Within PBEsol on rescaled r2SCAN geometries (VASP), interstitial Na at the intrinsic stacking fault on (111) in cubic AlN (space group #216) (charge state +1, relative to its most stable bulk site on the lower-energy side of the polar fault) (remark: not checked against measurements; uncertain by about 0.02 eV from the potential step across the fault) is found to have a defect site energy at a distance of 1.2 Å from the central plane of the fault in the cation-face direction (coordination: 6 N, 3 Al) of -1.003 eV.
Within PBEsol on rescaled r2SCAN geometries (VASP), Mg on Cd's site at the I2 stacking fault on (0001) in CdSe (space group P63mc) (charge 0, relative to its site in the bulk) (remark: not checked against measurements) is found to have an E_site at d = 0.4 Å from the fault center (cation-face side, cubic layer) of 0.009 eV and a relative energy of the site in a cubic-stacked layer 3.1 Å from the fault centre towards the anion-terminated face of 0.003 eV.